Compound; Space group; System; Method; Remark; Result
gaseous RuF3(OH)⁻; -; quartet, anion of: trifluoro(hydroxo)ruthenium; ωB97X-D3(BJ); -; "zero-point energy correction 0.527 eV; minimum harmonic frequency ω_min 116 1/cm; highest normal-mode frequency (harmonic) 3864 1/cm"
a-SiO2 with 4.1 F atoms/nm²; -; etch step (*O)2SiF2 + CF2(g) → (*O)SiF2-CF2-*O (CF2 inserting into the Si-O back bond), Si–F = 1.56/1.58 Å and Si–O = 1.60/1.61 Å for one Si of the site before scission of its 1.61 Å bond, 1.45 nm² supercell; HSE06-D3(BJ)//r2SCAN+rVV10 with a ωB97M-V cluster correction; "r2SCAN+rVV10 missed its lab check on barriers; one patch of a glass that a learned potential made; one site of one small amorphous model; the surface is metastable, as it has a lower form"; "E_act (adsorbed reactants → TS) 0.78 eV; transition-state energy relative to the separated reactants 0.57 eV; energy barrier for the reverse reaction 1.03 eV; overall Ea (max. rise from any state to a later state) 0.78 eV"
rutile TiO2/SiO2 (100) superlattice; -; P2/m symmetry, alternating blocks of 3 and 1 cation planes, mechanically free; HSE06 on r2SCAN+rVV10 geometries; not checked against measurements; theoretical E_gap 3.11 eV
a 6-atom Ta cluster on Al(111); -; unreacted with the surface; r2SCAN+rVV10; "this method missed its lab check; a larger cell may hold a lower, longer shape; rests on an intact structure that is metastable against reacting with the surface; the program warned about an electronic state"; energy of the heaped or upright form less the flat-lying form -0.07 eV
InGaZnO4; P2/m; interstitial F atom (F_i), cation-ordered cell, M = 1 μB at charge 0, M = 0 μB at charge -1; r2SCAN meta-GGA; -; "ΔQ in the one-dimensional configuration coordinate diagram (0/-1) 4.83 amu^½ Å; maximum atomic displacement between charge states 0 and -1 0.57 Å"
Si; -; substitutional Pt (Pt_Si), charge -1, spin 1/2, about C1 symmetry, nucleus: Pt with 4 Si at 2.31 to 2.34 Å, part of the defect and with the most spin; PBEsol on HSE06 geometries; "not the lowest state that a search found; the ground state is unsure"; N↑ − N↓ in the atom's Voronoi cell 0.143 electrons
bare (111) face of platinum; -; "reaction MoO2Cl2 → MoO2Cl* + Cl* at a full inhibitor layer of 3-hexyne (bound by hexyne → C6H9* + ½ H2; 3.0 per nm²), less one molecule per cell,, 10 Pa gas pressure, 1.67 nm² cell"; transition-state theory on rev-vdW-DF2//r2SCAN+rVV10; "not checked against measurements; from a constrained structure, not a true saddle; with estimated vibrations"; "activation energy for reaction out of the adsorbed state from the Arrhenius equation at 400 °C 0.25 eV; log10 of the first-order rate constant for reaction of the adsorbed species, in s⁻¹, at 400 °C 11.4; log10 of the rate constant of the reverse reaction in s⁻¹ at 400 °C 11.2; log10 of the gross forward rate per site in s⁻¹ at 400 °C, not corrected for the reverse reaction 4.2"
gaseous Pt(CO); -; name: carbonylplatinum; CCSD(T)//ωB97X-D3(BJ); not checked against measurements; "ionization energy without geometry relaxation 9.36 eV; electron affinity (vertical) 1.12 eV; adiabatic electron affinity EA_ad 1.19 eV; anion vertical detachment energy 1.18 eV"
gas-phase reaction RhCp(chd) + H2 → RhH(chd) + CpH; -; chd: 1,3-cyclohexadiene; ωB97M-V//PBE0-D3(BJ); "not checked against measurements; the saddle lies below the separated products; oxidative addition wasn't searched"; "enthalpy of activation at 298 K (one step, relative to separated reactants) 176.8 kJ mol⁻¹; GTS − ΣG(separated reactants) at 298 K and 1 bar, one step 210 kJ mol⁻¹; GTS − ΣG(separated reactants) at 500 K and 1 bar, one step 234 kJ mol⁻¹; GTS − ΣG(separated reactants) at 700 K and 1 bar, one step 258 kJ mol⁻¹"
amorphous In-Ga oxide (In:Ga = 1:1); -; "O atom (bonded to 3 In and 1 Ga; 3.22 Å from the defect) at an O vacancy (charge 0; the missing O was bonded to 3 In; nearest metals In at 1.7 Å, In at 1.9 Å, In at 2.6 Å, Ga at 3.4 Å and Ga at 3.5 Å)"; HSE06 on r2SCAN geometries; "such values missed their lab check; a learned potential made the glass"; ¹⁷O QCC (C_Q) 1.01 MHz
gaseous Fe(acac)2; -; acac: acetylacetonato; PBE0-D3(BJ); -; "molecular dipole moment 0.00 D; ε_HOMO -5.48 eV; theoretical HOMO-LUMO separation 4.32 eV; zero-point vibrational correction 592.1 kJ mol⁻¹; standard-state entropy at 298 K 568 J/(mol K); harmonic wavenumber of the strongest infrared band 1629 1/cm"
rhombohedral perovskite LaAlO3; -; C-on-Al substitution (C_Al), Δμi = 0 for all elements, relative to the elemental phases; rev-vdW-DF2 with HSE06 band edges; not checked against measurements; "E_form (EF at midgap) 8.11 eV; preferred defect charge q with the electron chemical potential at mid-gap 1 e"
gaseous GaCl(OiPr)2; -; -; PBE0-D3(BJ); -; "molecular dipole moment 2.13 D; ε_HOMO -8.00 eV; theoretical HOMO-LUMO separation 7.00 eV; zero-point vibrational correction 519.5 kJ mol⁻¹; standard-state entropy at 298 K 498 J/(mol K); harmonic wavenumber of the strongest infrared band 1150 1/cm"
BN; F4̄3m; copper-for-boron substitution, net charge -2 e; HSE06 hybrid DFT; from a small supercell, whose images affect the defect strongly; isotropic on-site force constant of Cu 24.0 eV/Å²
AlN (wurtzite), Be content 12.5% and Ge content 12.5% of cation sites; -; fully relaxed Al36Be6Ge6N48 supercell, one special quasi-random structure; r2SCAN meta-GGA; not checked against measurements; "a-axis lattice constant 3.080 Å; c-axis lattice constant 4.951 Å"
m-ZrO2; -; interstitial H atom (H_i), spin state with total moment 1 μB for defect charge 0 and 0 μB for defect charge -1, metastable form of the defect at charge -1; HISS; "one charge is never the lowest (negative U); a lower electronic state was found; such barriers missed their lab check, and real ones can be far lower"; "classical electron-capture energy barrier from the crossing of the configuration-coordinate curves, initial charge 0 0.14 eV; Marcus barrier for electron capture in charge state 0 0.14 eV"
reaction RhCp(CO)2* → Rh(CO)2* + (Cp)* on Rh(111) precovered with 5.1 O per nm²; -; surface cell area 1.57 nm²; harmonic transition-state theory on r2SCAN+rVV10//rev-vdW-DF2; "the same calculation in rev-vdW-DF2 missed its lab check on clean surfaces' barriers; a lower path may have been missed; DFT didn't follow the whole path; the slab's lower magnetic state isn't used; may be too fast, as any rise to the separated fragments isn't counted"; "200 °C forward rate constant, log10(k/s⁻¹) -1.4; 300 °C forward rate constant, log10(k/s⁻¹) 1.2; 400 °C forward rate constant, log10(k/s⁻¹) 3.1; log10 of the reactive sticking coefficient at 300 °C, neglecting site blocking by the layer 0.0"
Ag_5 on clean α-Al2O3(0001); -; most stable 3D or vertical isomer; r2SCAN+rVV10; -; "shortest Ag-Ag distance in the cluster 2.66 Å; shortest distance to a surface O atom 2.33 Å; net Bader charge of the cluster 0.12 e; sum of the Hirshfeld spin moments of the cluster atoms 0.7 μB; binding energy of the cluster to the surface, relative to the free cluster in the same frozen geometry (positive if bound) 3.69 eV"
gaseous BH(NMe2); -; name: (dimethylamido)hydridoboron; binary-encounter-Bethe (BEB) theory on Hartree-Fock orbitals with an ωB97M-V threshold; not checked against measurements; "electron-impact ionization rate constant (Maxwellian EEDF, Te = 2 eV) 4.9e-16 m³/s; electron-impact ionization rate constant (Maxwellian EEDF, Te = 3 eV) 2.8e-15 m³/s; electron-impact ionization rate constant (Maxwellian EEDF, Te = 5 eV) 1.5e-14 m³/s; electron-impact ionization rate constant (Maxwellian EEDF, Te = 10 eV) 7e-14 m³/s"
InAs; F-43m; Ge on In's site at the intrinsic stacking fault on (111), charge +1; HSE06 on r2SCAN geometries (VASP); "not checked against measurements; uncertain by about 0.005 eV from the potential step across the fault"; "dopant segregation energy at the site closest to the fault plane, taken from the side of the polar fault with the lower dopant energy, negative values meaning segregation is favored 0.027 eV; dopant segregation energy at the most favorable site near the fault, taken from the side of the polar fault with the lower dopant energy, negative values meaning segregation is favored -0.001 eV"
lone tungsten atom on a free-standing one-layer 1H-WSe2 membrane with a small pore of two neighbouring missing Se columns; -; adatom at its binding site; r2SCAN+rVV10; this method missed its lab check; magnitude of z relative to the sheet midplane 1.47 Å
a-InGaO (In:Ga = 2:1); -; "In atom (neighbours O at 2.02, 2.07, 2.09, 2.13 and 2.21 Å; nearest metal In at 3.08 Å; 5.3 Å from the defect) at an O vacancy (charge +1; the missing O was bonded to 2 In and 2 Ga; nearest metals Ga at 1.8 Å, Ga at 1.9 Å, In at 2.6 Å, In at 2.9 Å and Ga at 3.4 Å)"; LAK on r2SCAN geometries; "a learned potential made the glass; this form is never the stable one in HSE06"; "s-orbital spin population in the atom's PAW sphere 0.002 electrons; p-projected spin density integrated over the atomic PAW sphere 0.003 electrons; d component of the site-projected spin magnetisation (PAW sphere) 0.001 electrons"
NiSi2; Fm-3m; P on Si's site; DFT (PBEsol); not checked against measurements; "change in defect formation energy at -1.5% volumetric strain under hydrostatic deformation 17 meV; change in defect formation energy at +1.5% volumetric strain under hydrostatic deformation -16 meV; formation energy shift under -2% in-plane biaxial strain on (001) 22 meV; formation energy shift under +2% in-plane biaxial strain on (001) -3 meV; formation energy change ΔE_form (uniaxial stress ∥ [100], -1% strain) 3 meV; formation energy change ΔE_form (uniaxial stress ∥ [100], +1% strain) -1 meV"
amorphous In-Ga-Zn oxide (In:Ga:Zn = 1:3:6); -; "Zn atom (bonded to 4 O; 2.96 Å from the defect) at an O vacancy holding one H (charge +1; as H on metal; the missing O was bonded to 1 In and 2 Zn; nearest metals Zn at 1.9 Å, In at 2.1 Å, Zn at 2.4 Å, Zn at 3.0 Å and Zn at 3.0 Å)"; r2SCAN meta-GGA; "such values missed their lab check; a learned potential made the glass"; "C_Q (e²qQ/h) of ⁶⁷Zn -19.2 MHz; EFG asymmetry parameter η 0.17"